Computed values

Ga2NTi3 [P4132] / DFT (r2SCAN) / distance between the nearest titanium and nitrogen atoms 2.13 Å / shortest Ga–Ga distance 2.53 Å
Ag3Cl3F2 [Cm] / DFT (r2SCAN) / distance between the nearest silver and fluorine atoms 2.09 Å / distance between the nearest silver and chlorine atoms 2.40 Å
Ag2GaSr5 [I4/mcm] / DFT (r2SCAN) / shortest Ag–Ag distance 2.81 Å / distance between the nearest strontium and silver atoms 3.39 Å / distance between the nearest strontium and gallium atoms 3.54 Å
Ag12Al6Zn [R-3] / DFT (r2SCAN) / distance between the nearest silver and aluminum atoms 2.77 Å / distance between the nearest silver and zinc atoms 2.86 Å
CsRbGeO2S [C2/m] / DFT (r2SCAN) / distance between the nearest germanium and oxygen atoms 1.72 Å / distance between the nearest germanium and sulfur atoms 2.16 Å / distance between the nearest rubidium and oxygen atoms 2.86 Å / distance between the nearest cesium and oxygen atoms 3.15 Å
FeNi9Ta2 [P4/mmm] / DFT (r2SCAN) / distance between the nearest iron and nickel atoms 2.51 Å / shortest Ni–Ni distance 2.51 Å / distance between the nearest tantalum and nickel atoms 2.52 Å
La3RhGa2 [Pnma] / DFT (r2SCAN) / distance between the nearest rhodium and gallium atoms 2.61 Å / distance between the nearest lanthanum and rhodium atoms 2.85 Å / distance between the nearest lanthanum and gallium atoms 3.11 Å
BCuF5 [P4/n] / r2SCAN+U / distance between the nearest boron and fluorine atoms 1.40 Å / distance between the nearest copper and fluorine atoms 1.87 Å
La2IrZn16 [R3m] / DFT (r2SCAN) / shortest Zn–Zn distance 2.54 Å / distance between the nearest iridium and zinc atoms 2.63 Å / distance between the nearest lanthanum and iridium atoms 3.06 Å / distance between the nearest lanthanum and zinc atoms 3.19 Å
Cu2IrNi3 [Fddd] / DFT (r2SCAN) / distance between the nearest nickel and copper atoms 2.49 Å / distance between the nearest nickel and iridium atoms 2.53 Å
Cu2RhZr3 [Cmmm] / DFT (r2SCAN) / distance between the nearest zirconium and copper atoms 2.78 Å / distance between the nearest zirconium and rhodium atoms 2.81 Å
AcCl8Sn2Tl [P-1] / r2SCAN+rVV10 / distance between the nearest tin and chlorine atoms 2.54 Å / distance between the nearest actinium and chlorine atoms 2.88 Å / distance between the nearest thallium and chlorine atoms 3.17 Å